TaMoCo2 in Cmmm, Pd substituting for Co, 25% Pd / PBEsol / D(E) averaged from about 0.4 eV below to about 0.4 eV above E_F 0.891 states/eV per atom
NaScN2I2 in P4/mbm / PBE / D(E) averaged from about 0.4 eV below to about 0.4 eV above E_F 0.370 states/eV per atom
Mg4Ag3Au in Im-3m / PBEsol / D(E) averaged from about 0.4 eV below to about 0.4 eV above E_F 0.288 states/eV per atom / highest Γ-point phonon frequency of the simulation cell 259.7 cm^-1 / E_mix (ref. MgAu and MgAg, both Pm-3m) -4.113 meV atom⁻¹
WMo in Cmmm, Nb substituting for Mo, 25% Nb / vdW-DF-C09 / D(E) averaged from about 0.4 eV below to about 0.4 eV above E_F 0.491 states/eV per atom